Calculations on ordered In0.125Ga0.875N (space group Cm) with r2SCAN meta-GGA yield a linear thermal expansion coefficient αa at 300 K of 3.7 10⁻⁶/K, a b-axis CTE at 300 K of 4.1 10⁻⁶/K and a lattice thermal expansion coefficient (1/c)(dc/dT) at 300 K of 4.0 10⁻⁶/K.
Calculations on ZrCuSi (space group Pnma) with r2SCAN meta-GGA yield a linear thermal expansion coefficient αa at 300 K of 10.5 10⁻⁶/K, a b-axis CTE at 300 K of 6.8 10⁻⁶/K and a lattice thermal expansion coefficient (1/c)(dc/dT) at 300 K of 11.0 10⁻⁶/K.
With r2SCAN meta-GGA, we obtain for Y3Pd2Si3 (space group Cmcm) a linear thermal expansion coefficient αa at 300 K of 6.9 10⁻⁶/K, a b-axis CTE at 300 K of 13.0 10⁻⁶/K and a lattice thermal expansion coefficient (1/c)(dc/dT) at 300 K of 17.6 10⁻⁶/K.
Calculations on Sc4GeTe3 (space group Cmmm) with r2SCAN meta-GGA yield a linear thermal expansion coefficient αa at 300 K of 12.2 10⁻⁶/K, a b-axis CTE at 300 K of 13.2 10⁻⁶/K and a lattice thermal expansion coefficient (1/c)(dc/dT) at 300 K of 12.5 10⁻⁶/K.
Calculations on β-lead dioxide (space group P4_2/mnm) with r2SCAN meta-GGA yield a linear thermal expansion coefficient αa at 300 K of 3.1 10⁻⁶/K, a b-axis CTE at 300 K of 3.1 10⁻⁶/K and a lattice thermal expansion coefficient (1/c)(dc/dT) at 300 K of 6.8 10⁻⁶/K. Experimentally, PbO2 (P42/mnm) has a linear thermal expansion coefficient of 8.4 10⁻⁶/K (rutile, in the basal plane, 298 K) and a linear thermal expansion coefficient of 9.3 10⁻⁶/K (along c, 300 K).
With r2SCAN meta-GGA, we obtain for gallium selenate (space group R-3) a linear thermal expansion coefficient αa at 300 K of 9.9 10⁻⁶/K, a b-axis CTE at 300 K of 9.9 10⁻⁶/K and a lattice thermal expansion coefficient (1/c)(dc/dT) at 300 K of 2.1 10⁻⁶/K.
With r2SCAN meta-GGA, we obtain for γ-tellurium dioxide a linear thermal expansion coefficient αa at 300 K of 13.5 10⁻⁶/K, a b-axis CTE at 300 K of 31.0 10⁻⁶/K and a lattice thermal expansion coefficient (1/c)(dc/dT) at 300 K of 6.5 10⁻⁶/K. In the lab, TeO2 (amorphous) shows a linear thermal expansion coefficient of 15.5 10⁻⁶/K (glass, below glass transition). In the lab, TeO2 (paratellurite, P41212) shows a linear thermal expansion coefficient of 5.5 10⁻⁶/K (single crystal, along c, 293 K).
With r2SCAN meta-GGA, we obtain for NbMnSi (space group P-62m) a linear thermal expansion coefficient αa at 300 K of 7.3 10⁻⁶/K, a b-axis CTE at 300 K of 7.3 10⁻⁶/K and a lattice thermal expansion coefficient (1/c)(dc/dT) at 300 K of 8.7 10⁻⁶/K.
With r2SCAN meta-GGA, we obtain for Ag3Mg2SbO6 (space group P3112) a linear thermal expansion coefficient αa at 300 K of 11.8 10⁻⁶/K, a b-axis CTE at 300 K of 11.8 10⁻⁶/K and a lattice thermal expansion coefficient (1/c)(dc/dT) at 300 K of 2.3 10⁻⁶/K.
Calculations on YWB4 (space group Pbam) with r2SCAN meta-GGA yield a linear thermal expansion coefficient αa at 300 K of 5.3 10⁻⁶/K, a b-axis CTE at 300 K of 5.4 10⁻⁶/K and a lattice thermal expansion coefficient (1/c)(dc/dT) at 300 K of 4.7 10⁻⁶/K.
With r2SCAN meta-GGA, we obtain for dinickel phosphide (space group P-62m) a linear thermal expansion coefficient αa at 300 K of 8.7 10⁻⁶/K, a b-axis CTE at 300 K of 8.7 10⁻⁶/K and a lattice thermal expansion coefficient (1/c)(dc/dT) at 300 K of 29.0 10⁻⁶/K. In the lab, Ni2P (P-62m) shows a linear thermal expansion coefficient of 15.05 10⁻⁶/K (300 to 1073 K).
Calculations on trirutile-type magnesium tantalate with r2SCAN meta-GGA yield a linear thermal expansion coefficient αa at 300 K of 5.8 10⁻⁶/K, a b-axis CTE at 300 K of 5.8 10⁻⁶/K and a lattice thermal expansion coefficient (1/c)(dc/dT) at 300 K of 9.0 10⁻⁶/K.